Simulation summary

Within r2SCAN+rVV10, ZrSn2S6 [P-3m1] is found to have a harmonic mean of the directional hole effective masses of 0.995 m0.
Within r²SCAN, La2Zr2O7 [C2/m] (+3% biaxial strain in the (001) plane) (remark: doubtful) is found to have a harmonic mean of the directional hole effective masses of 1.968 m0.
Sr3NiO4 [#221] was studied in TASK (remark: not the ground state), where its harmonic mean of the directional hole effective masses equals 1.023 m0 and its maximum site-projected spin moment equals 1.709 Bohr magnetons.
Within r²SCAN, Au4AlGa3O8 [#1] is found to have a harmonic mean of the directional hole effective masses of 1.008 m0.